{"compound": "orthorhombic intermetallic Mg5Pt2Bi2", "space_group": "No. 64", "method": "r2SCAN", "number of electrons in occupied 5d states per Pt atom": 9.5, "occupied Pt 5d band centre relative to E_F [eV]": -3.20, "number of electrons in occupied 6s states per Bi atom": 1.9, "occupied Bi 6s band centre relative to E_F [eV]": -10.98, "number of electrons in occupied 6p states per Bi atom": 4.2, "occupied Bi 6p band centre relative to E_F [eV]": -2.45}
{"compound": "orthorhombic intermetallic La4Ru2Pd", "space_group": "No. 43", "method": "r2SCAN", "number of electrons in occupied 5d states per La atom": 2.1, "occupied La 5d band centre relative to E_F [eV]": -1.97, "number of electrons in occupied 4f states per La atom": 0.2, "occupied La 4f band centre relative to E_F [eV]": -1.67, "number of electrons in occupied 4d states per Ru atom": 7.4, "occupied Ru 4d band centre relative to E_F [eV]": -1.85}
{"compound": "monoclinic molybdenum aluminum germanide (Mo3Al2Ge4)", "space_group": "No. 5", "method": "r2SCAN", "number of electrons in occupied 4p states per Ge atom": 2.7, "occupied Ge 4p band centre relative to E_F [eV]": -4.04}
{"compound": "rhombohedral Yb2(C3H2O6)3·6H2O", "space_group": "No. 155", "method": "r2SCAN+rVV10", "number of electrons in occupied 2p states per C atom": 1.8, "occupied C 2p band center relative to the valence band maximum [eV]": -6.15, "number of electrons in occupied 2p states per O atom": 4.7, "occupied O 2p band center relative to the valence band maximum [eV]": -3.69}
{"compound": "Ca2N", "space_group": "P-3m1", "method": "r2SCAN+rVV10", "number of electrons in occupied 2p states per N atom": 4.9, "occupied N 2p band centre relative to E_F [eV]": -2.09}
{"compound": "C16H20Br4CdN6O8", "space_group": "P-1", "method": "r2SCAN+rVV10", "number of electrons in occupied 4d states per Cd atom": 10, "occupied Cd 4d band center relative to the valence band maximum [eV]": -6.12, "number of electrons in occupied 2p states per C atom": 2.6, "occupied C 2p band center relative to the valence band maximum [eV]": -5.12, "number of electrons in occupied 2p states per O atom": 4.9, "occupied O 2p band center relative to the valence band maximum [eV]": -3.46}
{"compound": "tetragonal intermetallic BaCa2Mg", "space_group": "No. 99", "method": "r2SCAN", "number of electrons in occupied 5p states per Ba atom": 6.0, "occupied Ba 5p band centre relative to E_F [eV]": -14.41}
{"compound": "tetragonal intermetallic Sr4PdPt", "space_group": "No. 141", "method": "r2SCAN", "number of electrons in occupied 4d states per Pd atom": 9.8, "occupied Pd 4d band centre relative to E_F [eV]": -2.81, "number of electrons in occupied 5d states per Pt atom": 9.6, "occupied Pt 5d band centre relative to E_F [eV]": -2.91}